First-principles data

Calculations on θ-tantalum nitride(112̄0) (film 8.9 angstroms in thickness) with DFT (PBE) yield a density of states within about 0.2 eV of the Fermi energy of 0.521 states/eV per atom.
Calculations on the point defect Mo_Fe in C15 HfFe₂ (site fraction 1/16) with r2SCAN meta-GGA yield a density of states within about 0.4 eV of the Fermi energy of 0.532 states/eV per atom, a spin polarization around the Fermi energy of 3.92 %, a total magnetic moment per cell of 26.98 μB and a largest local magnetic moment (spin contribution) of 2.405 μB.
With revPBE, we obtain for ordered Zr₀.₅Ti₀.₅Si (P2₁/m, monoclinic) (remark: doubtful: it includes the strain energy of another functional's geometry) an enthalpy of formation of -0.78 eV atom⁻¹.
With DFT-LDA, we obtain for a two-dimensional crystal of 1T-SnSSe (2 ML) (remark: doubtful) a CBM depth below vacuum of 5.29 eV.
Calculations on lanthanum monoxide (LaO) (F4̄3m, cubic) with DFT (PBEsol) (remark: doubtful) yield a density of states within about 0.4 eV of the Fermi energy of 1.306 states/eV per atom.
With WC, we obtain for ordered Ta₀.₅Nb₀.₅C(112̄0) (R3̄m, rhombohedral) (film 6.3 angstroms in thickness) (remark: doubtful) a density of states within about 0.2 eV of the Fermi energy of 0.442 states/eV per atom.
With DFT (PBE), we obtain for the neutral point defect V_Zn (site 1 of 3) in CdZn₅O₆ (R3, rhombohedral) (24-atom simulation cell) (remark: doubtful: the moment doesn't fit the electron count, so bands are partly filled on this k-mesh) a total magnetic moment per cell of 1.432 μB and a largest local magnetic moment (spin contribution) of 0.298 μB.
Calculations on a two-dimensional crystal of WSeTe (R3m, rhombohedral) (2 ML) with DFT-LDA (remark: doubtful) yield a CBM depth below vacuum of 4.74 eV.
With optB88-vdW, we obtain for the (010) surface of platinum digermanide (PtGe₂) (Pnnm, orthorhombic) (film 15.5 angstroms in thickness) a work function Φ of 4.63 eV.
Experimentally, SrZrO3 (Pnma) has a = 4.101 Å (perovskite, on the paper's own axes). With DFT (PBEsol), we obtain for orthorhombic perovskite strontium zirconate (Pnma, orthorhombic) a lattice parameter along the a axis of 5.816 Å, a lattice constant b of 8.163 Å and a c-axis lattice parameter of 5.758 Å.
Measurements on Nb (Im-3m) find a mean surface energy of 2.1 J/m² (high temperature, printed temperature unit doubtful). With DFT (PBEsol), we obtain for the (111) surface of niobium (Nb) (film 4.7 angstroms in thickness) (remark: doubtful: it includes the strain energy of another functional's geometry) a surface energy of 2.65 J/m^2.
Calculations on the neutral point defect As_In (site 6 of 6) in ordered InP₀.₅As₀.₅ (Pm, monoclinic) (24-site supercell, all Δμ = 0 relative to the elemental phases) with SevenNet-0+D3(BJ) (machine-learned potential) yield a formation energy of 0.91 eV.